{"compound": "OH-containing amorphous SiO₂ (OH/Si molar ratio 1/6, cell composition Si₃₆O₇₅H₆)", "system": "one Ar atom, at one cell's bottleneck, in a ring of 11 Si and 11 O atoms, centred 1.51 Å from the nearest atom of the undisturbed glass, closest contact Ar to H 2.49 Å", "method": "r2SCAN+rVV10", "remark": "the glass is a bond-switching model", "hopping distance for the barrier crossing [Å]": 3.5, "largest shift in position of a glass atom from before to after the hop [Å]": 0.8, "diffusion barrier of that individual hop from its less stable site, with coarser settings [eV]": 0.53, "single-hop migration barrier from the deeper site (coarser settings) [eV]": 1.00}
{"compound": "amorphous SiCN:H with a hydrogen content of 39 at.% (simulation cell Si₃₆N₂₂C₂₈H₅₄)", "system": "one H2O molecule, at one cell's bottleneck, centred 1.24 Å from the nearest atom of the undisturbed glass, closest contact H to N 1.76 Å", "method": "r2SCAN+rVV10", "remark": "the glass is a bond-switching model; for the intact gas, which may also react with the glass", "hopping distance for the barrier crossing [Å]": 3.8, "largest shift in position of a glass atom from before to after the hop [Å]": 1.8, "diffusion barrier of that individual hop from its less stable site, with coarser settings [eV]": 0.20, "single-hop migration barrier from the deeper site (coarser settings) [eV]": 1.35}
{"compound": "SiO₂ (amorphous, low density)", "system": "one Ne atom, at one cell's bottleneck, centred 2.95 Å from the nearest atom of the undisturbed glass, closest contact Ne to O 2.96 Å", "method": "r2SCAN+rVV10", "remark": "the glass is a bond-switching model; the top is approximate, as no saddle converged", "hopping distance for the barrier crossing [Å]": 2.0, "largest shift in position of a glass atom from before to after the hop [Å]": 0.0, "diffusion barrier of that individual hop from its less stable site, with coarser settings [eV]": 0.00, "single-hop migration barrier from the deeper site (coarser settings) [eV]": 0.02}
{"compound": "phosphosilicate glass (PSG) with P:Si = 1:8 (Si₃₂P₄O₇₄ model)", "system": "one triplet O2 molecule, at one cell's bottleneck, centred 2.11 Å from the nearest atom of the undisturbed glass, closest contact O to O 2.49 Å", "method": "r2SCAN+rVV10", "remark": "the glass is a bond-switching model; the search can miss sites where the gas takes an electron or reacts", "hopping distance for the barrier crossing [Å]": 7.5, "largest shift in position of a glass atom from before to after the hop [Å]": 0.0, "diffusion barrier of that individual hop from its less stable site, with coarser settings [eV]": 0.86, "single-hop migration barrier from the deeper site (coarser settings) [eV]": 0.87}
{"compound": "amorphous TiO2", "system": "one Ar atom, at one cell's bottleneck, in a ring of 5 Ti and 5 O atoms, centred 1.62 Å from the nearest atom of the undisturbed glass, closest contact Ar to O 2.44 Å", "method": "r2SCAN+rVV10", "remark": "a learned potential made the glass; bonds of the glass change", "hopping distance for the barrier crossing [Å]": 5.0, "largest shift in position of a glass atom from before to after the hop [Å]": 0.4, "diffusion barrier of that individual hop from its less stable site, with coarser settings [eV]": 1.71, "single-hop migration barrier from the deeper site (coarser settings) [eV]": 3.10}
{"compound": "methylated silica glass (SiCOH) with equal numbers of methyl groups and Si atoms (simulation cell Si₂₂C₂₂O₃₃H₆₆)", "system": "one HF molecule, at one cell's bottleneck, centred 1.89 Å from the nearest atom of the undisturbed glass, closest contact H to H 2.02 Å", "method": "r2SCAN+rVV10", "remark": "the glass is a bond-switching model; a lower path may be missing; the top is approximate, as no saddle converged", "hopping distance for the barrier crossing [Å]": 2.7, "largest shift in position of a glass atom from before to after the hop [Å]": 1.8, "diffusion barrier of that individual hop from its less stable site, with coarser settings [eV]": 0.24, "single-hop migration barrier from the deeper site (coarser settings) [eV]": 0.37}
{"compound": "porous organosilica glass (SiCOH) with Me/Si = 2/3 (simulation cell: Si₂₇C₁₈O₄₅H₅₄)", "system": "one HF molecule, at one cell's bottleneck, centred 2.26 Å from the nearest atom of the undisturbed glass, closest contact H to H 2.10 Å", "method": "r2SCAN+rVV10", "remark": "the glass is a bond-switching model; one of the path's saddles is unconfirmed, so the barrier may be too low; a lower path may be missing", "hopping distance for the barrier crossing [Å]": 1.1, "largest shift in position of a glass atom from before to after the hop [Å]": 0.7, "diffusion barrier of that individual hop from its less stable site, with coarser settings [eV]": 0.10, "single-hop migration barrier from the deeper site (coarser settings) [eV]": 0.18}
{"compound": "Si₄O₅N₂ glass", "system": "one CO2 molecule, at one cell's bottleneck, in a ring of 8 Si, 4 N and 4 O atoms, centred 1.93 Å from the nearest atom of the undisturbed glass, closest contact C to O 2.29 Å", "method": "r2SCAN+rVV10", "remark": "a learned potential made the glass; for the intact gas, which may also react with the glass", "hopping distance for the barrier crossing [Å]": 3.4, "largest shift in position of a glass atom from before to after the hop [Å]": 0.6, "diffusion barrier of that individual hop from its less stable site, with coarser settings [eV]": 0.69, "single-hop migration barrier from the deeper site (coarser settings) [eV]": 2.08}
{"compound": "fluorine-doped silicate glass (SiOF) with 7 at% F (Si₃₆F₈O₆₈ supercell)", "system": "one HCl molecule, at one cell's bottleneck, in a ring of 11 Si and 11 O atoms, centred 2.2 Å from the nearest atom of the undisturbed glass, closest contact H to F 2.31 Å", "method": "r2SCAN+rVV10", "remark": "the glass is a bond-switching model", "hopping distance for the barrier crossing [Å]": 6.7, "largest shift in position of a glass atom from before to after the hop [Å]": 0.5, "diffusion barrier of that individual hop from its less stable site, with coarser settings [eV]": 0.49, "single-hop migration barrier from the deeper site (coarser settings) [eV]": 1.00}
{"compound": "amorphous Si3N4", "system": "one Ar atom, at one cell's bottleneck, in a ring of 6 Si and 6 N atoms, centred 1.3 Å from the nearest atom of the undisturbed glass, closest contact Ar to Si 2.24 Å", "method": "r2SCAN+rVV10", "remark": "a learned potential made the glass; bonds of the glass change; a lower path may be missing", "hopping distance for the barrier crossing [Å]": 5.3, "largest shift in position of a glass atom from before to after the hop [Å]": 0.9, "diffusion barrier of that individual hop from its less stable site, with coarser settings [eV]": 3.51, "single-hop migration barrier from the deeper site (coarser settings) [eV]": 3.77}
{"compound": "amorphous SiOCN with 11 at.% H (Si₄₀O₄₀N₁₈C₁₀H₁₄ model)", "system": "one NH3 molecule, at one cell's bottleneck, in a ring of 8 Si, 2 C, 1 N and 5 O atoms, centred 2.22 Å from the nearest atom of the undisturbed glass, closest contact H to N 1.91 Å", "method": "r2SCAN+rVV10", "remark": "the glass is a bond-switching model", "hopping distance for the barrier crossing [Å]": 2.1, "largest shift in position of a glass atom from before to after the hop [Å]": 1.9, "diffusion barrier of that individual hop from its less stable site, with coarser settings [eV]": 0.07, "single-hop migration barrier from the deeper site (coarser settings) [eV]": 0.80}
{"compound": "amorphous SiBCN with 8 at.% H (Si₂₈B₂₄N₅₄C₈H₁₀ model)", "system": "one H2O molecule, at one cell's bottleneck, centred 1.7 Å from the nearest atom of the undisturbed glass, closest contact O to B 1.63 Å", "method": "r2SCAN+rVV10", "remark": "the glass is a bond-switching model; for the intact gas, which may also react with the glass; the gas only turns or shifts at the saddle", "hopping distance for the barrier crossing [Å]": 0.5, "largest shift in position of a glass atom from before to after the hop [Å]": 1.4, "diffusion barrier of that individual hop from its less stable site, with coarser settings [eV]": 0.21, "single-hop migration barrier from the deeper site (coarser settings) [eV]": 0.26}
{"compound": "OSG network (SiCOH) of composition Si₃₂C₁₆O₄₈H₃₂ whose bridging units are 25% CH₂", "system": "one Kr atom, at one cell's bottleneck, in a ring of 8 Si, 2 C and 6 O atoms, centred 1.7 Å from the nearest atom of the undisturbed glass, closest contact Kr to H 2.77 Å", "method": "r2SCAN+rVV10", "remark": "the glass is a bond-switching model", "hopping distance for the barrier crossing [Å]": 7.6, "largest shift in position of a glass atom from before to after the hop [Å]": 0.2, "diffusion barrier of that individual hop from its less stable site, with coarser settings [eV]": 0.93, "single-hop migration barrier from the deeper site (coarser settings) [eV]": 1.16}
{"compound": "hydrogenated amorphous carbon (a-C:H) with 36% H (modelled as C96H54)", "system": "one CO molecule, at one cell's bottleneck, in a ring of 21 C atoms, centred 1.32 Å from the nearest atom of the undisturbed glass, closest contact O to H 2.03 Å", "method": "r2SCAN+rVV10", "remark": "the glass is a bond-switching model; for the intact gas, which may also react with the glass", "hopping distance for the barrier crossing [Å]": 5.5, "largest shift in position of a glass atom from before to after the hop [Å]": 0.4, "diffusion barrier of that individual hop from its less stable site, with coarser settings [eV]": 0.97, "single-hop migration barrier from the deeper site (coarser settings) [eV]": 1.57}
{"compound": "ZrSiO₄ glass", "system": "one He atom, at one cell's bottleneck, in a ring of 3 Zr, 2 Si and 5 O atoms, centred 1.99 Å from the nearest atom of the undisturbed glass, closest contact He to O 2.15 Å", "method": "r2SCAN+rVV10", "remark": "a learned potential made the glass", "hopping distance for the barrier crossing [Å]": 2.5, "largest shift in position of a glass atom from before to after the hop [Å]": 0.2, "diffusion barrier of that individual hop from its less stable site, with coarser settings [eV]": 0.04, "single-hop migration barrier from the deeper site (coarser settings) [eV]": 0.27}
{"compound": "hydrogenated amorphous silicon carbide (SiC:H) with 42% H (modelled as Si40C44H60)", "system": "one CH4 molecule, at one cell's bottleneck, in a ring of 10 Si and 10 C atoms, centred 1.29 Å from the nearest atom of the undisturbed glass, closest contact H to H 1.69 Å", "method": "r2SCAN+rVV10", "remark": "the glass is a bond-switching model", "hopping distance for the barrier crossing [Å]": 6.3, "largest shift in position of a glass atom from before to after the hop [Å]": 0.4, "diffusion barrier of that individual hop from its less stable site, with coarser settings [eV]": 1.96, "single-hop migration barrier from the deeper site (coarser settings) [eV]": 2.56}
{"compound": "Al₂SiO₅ glass", "system": "one H2 molecule, at one cell's bottleneck, in a ring of 3 Al, 3 Si and 6 O atoms, centred 1.74 Å from the nearest atom of the undisturbed glass, closest contact H to O 2.06 Å", "method": "r2SCAN+rVV10", "remark": "a learned potential made the glass", "hopping distance for the barrier crossing [Å]": 4.0, "largest shift in position of a glass atom from before to after the hop [Å]": 0.2, "diffusion barrier of that individual hop from its less stable site, with coarser settings [eV]": 0.66, "single-hop migration barrier from the deeper site (coarser settings) [eV]": 0.67}
{"compound": "organosilicate glass (SiCOH) with CH3/Si = 1/3 (Si₃₀C₁₀O₅₅H₃₀ model)", "system": "one N2 molecule, at one cell's bottleneck, centred 1.83 Å from the nearest atom of the undisturbed glass, closest contact N to H 2.46 Å", "method": "r2SCAN+rVV10", "remark": "the glass is a bond-switching model", "hopping distance for the barrier crossing [Å]": 5.2, "largest shift in position of a glass atom from before to after the hop [Å]": 1.0, "diffusion barrier of that individual hop from its less stable site, with coarser settings [eV]": 0.32, "single-hop migration barrier from the deeper site (coarser settings) [eV]": 0.42}
{"compound": "Al₂O₃ glass", "system": "one N2 molecule, at one cell's bottleneck, in a ring of 5 Al and 5 O atoms, centred 1.66 Å from the nearest atom of the undisturbed glass, closest contact N to Al 2.02 Å", "method": "r2SCAN+rVV10", "remark": "a learned potential made the glass; bonds of the glass change; for the intact gas, which may also react with the glass; the gas is partly an ion, which semilocal DFT favours; a lower path may be missing", "hopping distance for the barrier crossing [Å]": 4.3, "largest shift in position of a glass atom from before to after the hop [Å]": 0.8, "diffusion barrier of that individual hop from its less stable site, with coarser settings [eV]": 0.33, "single-hop migration barrier from the deeper site (coarser settings) [eV]": 4.26}
{"compound": "Zr₂Al₂O₇ glass", "system": "one He atom, at one cell's bottleneck, in a ring of 2 Al, 2 Zr and 4 O atoms, centred 1.61 Å from the nearest atom of the undisturbed glass, closest contact He to O 2.04 Å", "method": "r2SCAN+rVV10", "remark": "a learned potential made the glass; bonds of the glass change", "hopping distance for the barrier crossing [Å]": 2.3, "largest shift in position of a glass atom from before to after the hop [Å]": 0.9, "diffusion barrier of that individual hop from its less stable site, with coarser settings [eV]": 0.22, "single-hop migration barrier from the deeper site (coarser settings) [eV]": 0.64}
{"compound": "Ga₂O₃ glass", "system": "one He atom, at one cell's bottleneck, in a ring of 5 Ga and 5 O atoms, centred 1.52 Å from the nearest atom of the undisturbed glass, closest contact He to O 1.98 Å", "method": "r2SCAN+rVV10", "remark": "a learned potential made the glass", "hopping distance for the barrier crossing [Å]": 3.0, "largest shift in position of a glass atom from before to after the hop [Å]": 0.2, "diffusion barrier of that individual hop from its less stable site, with coarser settings [eV]": 0.52, "single-hop migration barrier from the deeper site (coarser settings) [eV]": 0.84}
{"compound": "hydrogenated amorphous silicon nitride (a-SiN:H, 20 at.% H, Si₄₄N₆₂H₂₆ supercell)", "system": "one Ne atom, at one cell's bottleneck, in a ring of 9 Si and 9 N atoms, centred 1.43 Å from the nearest atom of the undisturbed glass, closest contact Ne to H 1.96 Å", "method": "r2SCAN+rVV10", "remark": "the glass is a bond-switching model", "hopping distance for the barrier crossing [Å]": 4.5, "largest shift in position of a glass atom from before to after the hop [Å]": 0.2, "diffusion barrier of that individual hop from its less stable site, with coarser settings [eV]": 0.73, "single-hop migration barrier from the deeper site (coarser settings) [eV]": 0.92}
{"compound": "HfO₂ glass", "system": "one Ne atom, at one cell's bottleneck, in a ring of 4 Hf and 4 O atoms, centred 1.37 Å from the nearest atom of the undisturbed glass, closest contact Ne to O 2.12 Å", "method": "r2SCAN+rVV10", "remark": "a learned potential made the glass; bonds of the glass change", "hopping distance for the barrier crossing [Å]": 4.5, "largest shift in position of a glass atom from before to after the hop [Å]": 0.3, "diffusion barrier of that individual hop from its less stable site, with coarser settings [eV]": 2.14, "single-hop migration barrier from the deeper site (coarser settings) [eV]": 3.02}
{"compound": "borophosphosilicate glass with three B and two P to 14 Si (modelled as Si28B6P4O75)", "system": "one CO molecule, at one cell's bottleneck, in a ring of 7 Si, 1 B, 2 P and 10 O atoms, centred 2.2 Å from the nearest atom of the undisturbed glass, closest contact C to O 2.55 Å", "method": "r2SCAN+rVV10", "remark": "the glass is a bond-switching model", "hopping distance for the barrier crossing [Å]": 4.0, "largest shift in position of a glass atom from before to after the hop [Å]": 1.5, "diffusion barrier of that individual hop from its less stable site, with coarser settings [eV]": 0.12, "single-hop migration barrier from the deeper site (coarser settings) [eV]": 1.58}